Simulation summary

Within LDA, CdN₆ (C2) (remark: doubtful: it includes the strain energy of another functional's geometry) is found to have a ΔH_f of 0.2 eV/atom. As measured, CdN6 (Pbca) has a formation enthalpy of 0.6678 eV/atom (298 K).